Computed values

ligand substitution reaction [Bi(H2O)8]³⁺ + NH3 → [Bi(NH3)(H2O)7]³⁺ + H2O in water | ωB97M-V/C-PCM//B3LYP-D4 with no outer waters (remark: the same calculation in ωB97M-V/SMD missed its lab check) | log10 of the complex formation constant at 25 °C: 6.4
aqueous complexation of [Ni(C2H8N2)(H2O)4]²⁺ by C2H8N2 yielding [Ni(C2H8N2)2(H2O)2]²⁺ + 2 H2O, ligand, in any protonation state: ethylenediamine | ωB97M-V/C-PCM//B3LYP-D4 with no outer waters (remark: the same calculation in ωB97M-V/SMD missed its lab check) | log10 of the complex formation constant at 25 °C: 14.2